ordered CuInTe₁.₅S₀.₅ in C2 was studied in PBEsol, where its volume per atom equals 27.1 Å³ per atom.
WAl in P6₃/mmc was studied in r2SCAN, where its basal-plane ρλ equals 8.026 10⁻¹⁶ Ω m² and its ρλ along the c-axis equals 6.972 10⁻¹⁶ Ω m².
Within rVV10, Bi₄Sb₂S₃ in P-3m1 (under biaxial strain of +1.5% in the (0001) plane) is found to have a strain energy per atom of 3.529 meV atom⁻¹ and a mean biaxial stress (tension positive) of 1.244 GPa.
Within PBEsol, MgZn3Se3Te in Amm2 (-3% biaxial strain in the (001) plane) is found to have a volume per atom of 24.1 Å³ per atom.
Within HSE06, Co2CuAl in Fm-3m (remark: doubtful) is found to have a min. optical phonon freq. at Γ (imag. as negative) of 178.2 1/cm.
InSe in C2/m (+1.5% equibiaxial strain in (100), other strain components zero) was studied in PET-MAD-S 1.6+D3(BJ) (machine-learned potential) (remark: doubtful: it relaxed to a cell whose proportions differ from the given one's by over 8%), where its min. optical phonon freq. at Γ (imag. as negative) equals 59.88 1/cm.
Mg₂Si₂Bi₃Sb in C2 was studied in r2SCAN, where its volume per atom equals 32.3 Å³ per atom.
Within PBEsol, ordered Mg₀.₆Cd₀.₄O in Immm is found to have a min. optical phonon freq. at Γ (imag. as negative) of 89.23 1/cm, a mean κ_lat (T = 300 K) of 7.869 W m⁻¹ K⁻¹ and an isotropic average of the lattice thermal conductivity tensor at 300 K in the absence of isotopic disorder of 7.977 W m⁻¹ K⁻¹.
Within PBEsol, Hf2Nb2CN3 in Pmmm (remark: without LO-TO splitting) is found to have a maximum zone-center phonon frequency (no LO-TO splitting) of 670 1/cm.
CdZn7S4Se4 in P3m1 was studied in PBEsol, where its min. optical phonon freq. at Γ (imag. as negative) equals 24.77 1/cm.
Ba₂ZnGa in P4/mmm was studied in PBEsol, where its heat of formation equals -0.23 eV atom⁻¹.
Within rigid-ion Morse (force field), BaAl₂TiO₆ in R-3 (remark: without LO-TO splitting) is found to have a maximum zone-center phonon frequency (no LO-TO splitting) of 793 1/cm.
Ir4Fe in R-3m was studied in r2SCAN (remark: without LO-TO splitting), where its maximum zone-center phonon frequency (no LO-TO splitting) equals 280 1/cm.
Within PBEsol, VZn₂Ga in P4/mmm is found to have a near-Fermi-level density of states (DOS, window half-width ≈ 0.2 eV) of 0.323 states/eV per atom, a Fermi-surface average of v_F of 4.540 10⁵ m/s, a VRH shear modulus G of 84.20 GPa, a Young's modulus (Voigt–Reuss–Hill average) of 209.7 GPa, a second-order elastic constant C11 of 234.8 GPa and a second-order elastic constant C12 of 94.87 GPa.
MgPb₂S₂Se in I4/mmm was studied in PBEsol (remark: doubtful), where its average ε_∞ equals 12.80 and its long-wavelength index of refraction (isotropic average) equals 3.578.
BeCd₃S₂Se₂ in R3m was studied in PET-OMAD-S (machine-learned potential), where its volume per atom equals 23.5 Å³ per atom.